Computed values

## SnHg₂Cd₃Se₆ in C2, #5, fixed SnHg₂Zn₃Se₆ cell
HSE results
calculated band gap: 0.00 eV

## Ti6Ga2S in Fm-3m
HSE results
remark: doubtful: the gap is so narrow that the bands may be crossed or inverted
calculated band gap: 0.07 eV

## Pd4Co4Si3Ge in I4mm
HISS results
remark: doubtful: a missing or small moment may come from starting with too little spin, or none
volume: 12.4 Å³/atom

## Fe3Pt2PdNi2 in Pmmm
PBEsol+DMFT results
largest lasting moment of a d shell in the paramagnet: 2.603 μB
largest instantaneous moment of a d shell: 2.816 μB

## Ta₂MoSi₂ in P4/mbm, #127
r2SCAN+SOC results
formation energy: -0.52 eV/atom

## Cs₄RbAuO₂Se in P4/mmm, #123
SevenNet-l3i5 (machine-learned potential) results
volume: 38.0 Å³/atom

## Fe₂CoNi₅ in Pmmm, #47, +1.2% uniaxial strain parallel to [001]
GGA-PBEsol results
magnetic moment: 1.28 μB/atom

## KCuPS₄ in I4̄, #82
PET-OMat-S (machine-learned potential) results
lowest optical phonon at the zone centre (negative if imaginary): 31.11 cm⁻¹

## SrPdAl₂ in P2₁/m, #11
GGA-PBEsol results
remark: doubtful: it relaxed to a cell whose proportions differ from the given one's by over 8%
transverse speed of sound in a polycrystal: 2.688 km/s
elastic Debye temperature: 318.2 K

## KCuGaF₆ in C2, #5
HSE results
largest spin moment on one atom: 0.837 μB
median energy of the optical transitions: 18.68 eV

## ReFe2Al in F-43m
SCAN results
remark: doubtful
formation energy: -0.09 eV/atom

## CdZrSi2O7 in C2, -4.5% uniaxial strain along [100], other dimensions held
GW (G₀W₀@HSE06) results
calculated band gap: 6.63 eV

## Sc₂CrIr₉ in P4/mmm, #123
PET-OMat-S (machine-learned potential) results
shear modulus (Hill average): 138.6 GPa
Young's modulus (Hill average): 349.8 GPa
elastic constant C11: 372.5 GPa
elastic constant C12: 185.7 GPa
elastic constant C13: 176.4 GPa
elastic constant C33: 379.6 GPa

## RuCuAl₄ in C2/m, #12
DFT-LDA results
formation energy: -0.36 eV/atom

## Ta₄B₃P in R3̄m, #166, fixed Ta₄C₃P cell
r²SCAN results
mean distance to the nearest neighbour: 2.264 Å
mean distance from the B site to its 6 nearest neighbours: 2.246 Å

## GaB₄AsSb₄ in Cm, #8, biaxially strained by -3.6% in the (001) plane, cell otherwise fixed
GGA-PBEsol results
calculated band gap: 0.00 eV

## Sc₆PtTe₂ in P6̄2m, #189
GGA-PBEsol results
lowest optical phonon at the zone centre (negative if imaginary): 49.99 cm⁻¹

## Ca₂MnO₃ in Immm, #71, +2.4% uniaxial strain parallel to [010]
HSE results
magnetic moment: 0.00 μB/atom

## LaRuVSi₂ in I4̄m2, #119
TPSS results
density of states within about 0.2 eV of the Fermi level: 0.759 states/eV per atom
spin polarisation near the Fermi level: 67.62 %
largest spin moment on one atom: 0.777 μB

## BaLuP₂O₈ in P3̄m1, #164, (0001) in-plane biaxial strain of -2%
r²SCAN results
lattice constant a: 5.249 Å
lattice constant c: 7.710 Å
density: 4.533 g/cm³
mean distance to the nearest neighbour: 1.693 Å
shortest distance from Lu to its first shell of neighbours: 2.163 Å
longest distance from Lu to its first shell of neighbours: 2.163 Å

## Ca2LaLuCu2Se6 in Pm
HSE results
calculated smallest direct gap: 1.427 eV

## HgVC₄N₄S₄ in I4̄, #82
r²SCAN results
density: 2.670 g/cm³
mean distance to the nearest neighbour: 1.477 Å
lattice constant a: 11.41 Å
lattice constant c: 4.625 Å
mean distance from the V site to its 4 nearest neighbours: 1.896 Å

## Zn₃Si₂GeP₆ in C2, #5
HSE results
calculated smallest direct gap: 1.459 eV
hole mass (harmonic mean over directions): 0.276 m_e

## CSe₂ in P4₂/mnm, #136, at p = 1 GPa
mTASK results
calculated band gap: 3.00 eV

## Mg₂GeS₄ in P3̄m1, #164
r²SCAN results
volume: 20.4 Å³/atom

## Ag₃BiTe₄ in C2/m, #12
PET-OMat-S (machine-learned potential) results
volume: 28.3 Å³/atom

## HfTaAl in P6₃/mmc, #194
GGA-PBEsol results
lowest optical phonon at the zone centre (negative if imaginary): 76.48 cm⁻¹

## Y2Pt4PbGa in P-3m1
r²SCAN results
density of states within about 0.2 eV of the Fermi level: 0.533 states/eV per atom

## Zr₃Pd₂NiAl₃ in P6̄2m, #189, +1% uniaxial strain parallel to [112̄0]
r²SCAN results
lattice constant a: 7.100 Å
lattice constant c: 3.513 Å
density: 6.746 g/cm³
mean distance to the nearest neighbour: 2.637 Å
shortest distance from Ni to its first shell of neighbours: 2.462 Å
longest distance from Ni to its first shell of neighbours: 2.469 Å

## AlIn₂N₂P in P3m1, #156, +2.25% shear, axes [112̄0] and [11̄00]
r²SCAN results
mean distance to the nearest neighbour: 2.097 Å
shortest distance from Al to its first shell of neighbours: 1.860 Å
longest distance from Al to its first shell of neighbours: 2.148 Å

## Ce₂S₂Te in I4/mmm, #139
DFT-LDA results
calculated band gap: 0.00 eV

## K₂Li₂RhO₄ in C2/m, #12
GGA-PBEsol results
volume: 11.8 Å³/atom